First-principles data

compound	system	theory	remark	defect-induced Ti 2p core-level binding-energy shift without final-state effects, for an individual atom 2.1 Å from the defect centre [eV]	average initial-state Ti 2p BE shift due to the defect for the 2 atoms in the lower-valued of 2 groups 2.3 Å from its center [eV]	defect-induced Ti 2p core-level binding energy shift (initial-state approximation, mean of 2 atoms at 2.3 Å from the defect centre, higher-valued of 2 groups there) [eV]	average initial-state N 1s BE shift due to the defect for the 4 atoms in the lower-valued of 2 groups 2.9 Å from its center [eV]	initial-state ΔBE(N 1s) due to the defect (single atom, higher ΔBE of 2 site types 2.9 Å from defect center) [eV]	mean defect-induced chemical shift of the oxygen 1s binding energy (initial state, 2 atoms at 2.9 Å from the defect centre) [eV]
a-HfO2 between two TiN(001) contacts	N vacancy (in the electrode's outer plane; nearest its centre are Ti at 2.1 Å, Ti at 2.3 Å and Ti at 2.3 Å) in a stack	PBEsol on r2SCAN geometries	atoms' shifts narrowly missed their lab check; one small model of the interface; the stack has a lower, rebuilt form	-0.12	-0.29	-0.24	0.03	0.16	0.14